Simulation summary

orthorhombic Ag4 Ba2 Ge3 Sn1 in Amm2 was studied in optB88-vdW (remark: doubtful: it includes the strain energy of another functional's geometry), where its energy of mixing from BaAg2Sn2 and BaAg2Ge2 in the I4/mmm structure equals -0.135 meV/atom.